compound & space group & case & functional & remark & result \\
\hline
CrHfCN & Cm & V substituting for Cr, 1 in 8 & r²SCAN & doubtful: the moment doesn't fit the electron count, so bands are partly filled on this k-mesh & calculated HOMO-LUMO gap 0.000 eV \\
Na2SVO4F3 & P-1 & neutral H interstitial, 44-atom cell & CAM-B3LYP & - & calculated HOMO-LUMO gap 2.018 eV; total spin magnetic moment of the cell 9 Bohr magnetons; maximum local spin moment 2.268 Bohr magnetons \\
HgZn5S4Te2 & R3 & Cl_S (site 1 of 2), 1 in 8 & HSE & - & calculated HOMO-LUMO gap 0.173 eV; total spin magnetic moment of the cell 1 Bohr magnetons; maximum local spin moment 0.307 Bohr magnetons \\
indium sulfide & P1 & Sb_S (site 2 of 3), 1 in 21 & HISS & - & calculated HOMO-LUMO gap 0.962 eV; total spin magnetic moment of the cell 1 Bohr magnetons; maximum local spin moment 0.279 Bohr magnetons \\
In4Al2As5Sb & P3m1 & - & r²SCAN & - & calculated HOMO-LUMO gap 0.000 eV \\
In3TeSeS & P3m1 & - & rev-vdW-DF2 & - & calculated HOMO-LUMO gap 0.164 eV \\
Rb2CoNi2S4 & Fmmm & neutral Co vacancy, 36-atom cell & r2SCANh & - & calculated HOMO-LUMO gap 0.811 eV; total spin magnetic moment of the cell 5 Bohr magnetons; maximum local spin moment 1.816 Bohr magnetons \\
In4AlAs3Sb2 & P1 & - & HSEsol & - & calculated HOMO-LUMO gap 0.154 eV \\
In4P2AsSb & P-4m2 & Se substituting for Sb, 1 in 4 & r2SCAN+D4 & - & calculated HOMO-LUMO gap 0.000 eV \\
CaMg6VO8 & P4/mmm & - & SCAN0 & - & calculated HOMO-LUMO gap 3.715 eV; maximum local spin moment 2.643 Bohr magnetons \\
SrSn2As2 & R-3m & - & r²SCAN & - & calculated HOMO-LUMO gap 0.000 eV \\
orthorhombic perovskite scandium aluminate & - & Co_Sc, 1 in 8 & GW (G0W0@r2SCAN) & - & calculated HOMO-LUMO gap 2.777 eV \\
MgCd2SSe2 & Immm & - & WC & - & calculated HOMO-LUMO gap 0.106 eV \\
N5S5Cl & C2/c & C substituting for N (site 1 of 3), 1 in 20 & r2SCAN0 & - & calculated HOMO-LUMO gap 1.929 eV; total spin magnetic moment of the cell 1 Bohr magnetons; maximum local spin moment 0.256 Bohr magnetons \\
V5O12 & P1 & neutral Li interstitial, 34-atom cell & WC & - & calculated HOMO-LUMO gap 0.098 eV \\
beta-MoSi2 & P6222 & Ir substituting for Si, 1 in 18 & r²SCAN & - & calculated HOMO-LUMO gap 0.000 eV \\
Al3B3P4As2 & Cm & Ni_Al (site 1 of 3), 1 in 6 & HSE & - & calculated HOMO-LUMO gap 0.000 eV \\
Ba2SnTiO6 & Fm-3m & P substituting for O, 16.7% P & GGA-PBEsol & - & calculated HOMO-LUMO gap 0.000 eV \\
InAlN2 & R3m & As_N (next to 1 Al and 3 In), 1 in 16 & SG4 & - & calculated HOMO-LUMO gap 0.000 eV \\
tetradymite-type Sb2SeTe2 & - & - & rVV10 & - & calculated HOMO-LUMO gap 0.114 eV \\
Pb3SnSSe3 & Amm2 & - & DFT-LDA & - & calculated HOMO-LUMO gap 0.089 eV \\
trititanium aluminide & P63/mmc & Au_Al, 1 in 6 & GGA-PBEsol & - & calculated HOMO-LUMO gap 0.000 eV \\
NbAs & I41md & Au substituting for As, 1 in 18 & rev-vdW-DF2 & - & calculated HOMO-LUMO gap 0.000 eV \\
MgZnO2 & Pm & N substituting for O (site 2 of 6), 1 in 16 & DFT-LDA & - & calculated HOMO-LUMO gap 0.092 eV \\
MgSn4Te5 & C2/m & Bi_Sn (site 2 of 2), 1 in 12 & HSE & - & calculated HOMO-LUMO gap 0.000 eV \\
zircon gadolinium vanadate & - & Si_O, 12.5% Si & HSE & - & calculated HOMO-LUMO gap 1.632 eV; total spin magnetic moment of the cell 16 Bohr magnetons; maximum local spin moment 6.940 Bohr magnetons \\
Ga2Al2NP3 & R3m & Al_P (q = 0) (next to 3 Al and 1 Ga), 32-atom cell & HSE & - & calculated HOMO-LUMO gap 0.000 eV \\
In2BAs3 & P3m1 & V_B (q = 0) (site 2 of 2), 48-atom cell & r²SCAN & - & calculated HOMO-LUMO gap 0.000 eV \\
stannite Cu2HgGeTe4 & I-42m & Zn substituting for Hg, 1 in 4 & N12 & - & calculated HOMO-LUMO gap 0.000 eV \\
Cs4Au3Ag & Pmm2 & V_Au (q = 0) (site 3 of 3), 32-atom cell & HSE & - & calculated HOMO-LUMO gap 0.000 eV \\
Hg5Zn3Te8 & P1 & Zn_Te (q = 0) (site 4 of 8), 32-atom cell & r2SCAN+D3(BJ) & - & calculated HOMO-LUMO gap 0.000 eV \\
Ba3Rh2BiO9 & P-3m1 & C_i (q = 0), 30-atom cell & HSE & - & calculated HOMO-LUMO gap 0.000 eV \\